compound & space group & method & cell volume per atom [Å³ per atom] \\
\hline
hexagonal MnV$_2$O$_7$ (manganese vanadium oxide) & #176 & r²SCAN+U & 15.1 \\
cubic Ba$_2$CrTcO$_6$ (barium chromium technetium oxide) & #225 & r²SCAN+U & 12.7 \\